DFT-r2SCAN run on monoclinic MnLaOSe2 (space group C2/m, No. 12) finished: La-projected mean phonon frequency = 117 cm^-1, Mn-projected mean phonon frequency = 190 cm^-1, O-projected mean phonon frequency = 343 cm^-1, Se-projected mean phonon frequency = 127 cm^-1
r²SCAN with spin–orbit coupling run on Cu2InGaSe4 (space group I-4), electrons (remark: The undoped crystal's own electrons and holes change the coefficient by 10 μV/K or more up to 10¹⁸ per cm³ at 600 K and up to 10¹⁹ at 900 K, and the second set's often at heavier doping and lower temperature too. Those values hang on the gap, and on giving electrons and holes the same relaxation time. r2SCAN usually makes a gap too narrow. HSE06 gives these bands a gap of 1.03 eV) finished: Seebeck coefficient S at T = 600 K and doping concentration 1e+18 cm⁻³ = -192 uV/K, Seebeck coefficient S at T = 600 K and doping concentration 1e+19 cm⁻³ = -100 uV/K
DFT-r2SCAN run on monoclinic Ga2S3, T = 600 K finished: cubic force at classical thermal amplitudes (% of harmonic) = 24, four-phonon percentage of the total scattering rate of heat-carrying phonons = 18, percent of lattice heat conduction due to interband phonon tunneling = 5
DFT-r2SCAN run on hexagonal MnY4OSe6 (space group P6_3mc, No. 186) finished: averaged Y self-IFC = 117 N/m, averaged Mn self-IFC = 65 N/m, averaged O self-IFC = 143 N/m, averaged Se self-IFC = 97 N/m
DFT-r2SCAN run on Sr3SiO5 (space group P4/ncc) finished: vibrational Helmholtz energy A_vib at 50 K = 63 meV per atom, vibrational Helmholtz energy A_vib at 100 K = 61 meV per atom, vibrational Helmholtz energy A_vib at 200 K = 48 meV per atom, vibrational Helmholtz energy A_vib at 298 K = 28 meV per atom, vibrational Helmholtz energy A_vib at 600 K = -71 meV per atom, vibrational Helmholtz energy A_vib at 1000 K = -257 meV per atom
DFT-r2SCAN run on tetragonal NpLi4O5 (space group I4/m, No. 87) finished: averaged Li self-IFC = 50 N/m, averaged Np self-IFC = 735 N/m, averaged O self-IFC = 167 N/m
HSE06 with spin–orbit coupling run on tetragonal Sn2CsBr5 (space group I4/mcm, No. 140), electrons as charge carriers finished: Seebeck coefficient S at T = 300 K and doping concentration 1e+18 cm⁻³ = -481 uV/K, Seebeck coefficient S at T = 300 K and doping concentration 1e+19 cm⁻³ = -283 uV/K, Seebeck coefficient S at T = 300 K and doping concentration 1e+20 cm⁻³ = -96 uV/K, Seebeck coefficient S at T = 300 K and doping concentration 1e+21 cm⁻³ = -59 uV/K
r²SCAN with spin–orbit coupling run on DyCuW2O8 (space group P-1) (remark: The undoped crystal's own electrons and holes change the coefficient by 10 μV/K or more up to 10¹⁸ per cm³ at 900 K, and the second set's often at heavier doping and lower temperature too. Those values hang on the gap, and on giving electrons and holes the same relaxation time. r2SCAN usually makes a gap too narrow. In the DFT code and without spin-orbit coupling, HSE06 gives these bands a gap of 2.37 eV) finished: equilibrium electron-hole pair density of the undoped crystal at 600 K = 2.1e+15 cm^-3, equilibrium electron-hole pair density of the undoped crystal at 900 K = 2.7e+17 cm^-3